Computed values

Compound & Symmetry & Functional & Remark & Result \\
\hline
RbCsCl2F8 & I-4, tetragonal & r2SCAN & - & energy above hull 23 meV/atom; cohesive energy 2.45 eV/atom; density 3.42 g/cm³ \\
RbAgO (rubidium silver oxide) & I4/mmm, tetragonal & r2SCAN & - & nearest neighbours (Ag–O) 2.05 Å; nearest neighbours (Rb–O) 2.82 Å \\
CuSb2S4 & Fd-3m, cubic & r2SCAN & - & elastic constant (C11) 100 GPa; elastic constant (C12) 57.9 GPa; elastic constant (C44) 30.3 GPa \\
Y8Sb3PTe4 & R-3m, rhombohedral & r²SCAN+rVV10 & metallic, and in good metals electrons carry most of the heat & bulk over shear modulus 1.67; longitudinal sound speed 4.56 km/s; transverse sound speed 2.63 km/s; mean sound speed 2.92 km/s; Debye temperature 285 K; minimum lattice thermal conductivity 0.59 W/(m K) \\
Ca-Y-Au-In compound CaYAu2In4 & Amm2, orthorhombic & r2SCAN & - & states at the Fermi level 0.24 per eV per atom \\
MgAg4Ga2 & Fddd & r2SCAN & - & volume 17.9 Å³ per atom \\
TaAsO4 & P-1 & r2SCAN & - & distance to the next valence band 0.28 eV \\
K3PtP2 (potassium platinum phosphide) & C2/c, monoclinic & r²SCAN+rVV10 & - & nearest neighbours (P–P) 2.19 Å; nearest neighbours (Pt–P) 2.26 Å; nearest neighbours (K–P) 3.18 Å \\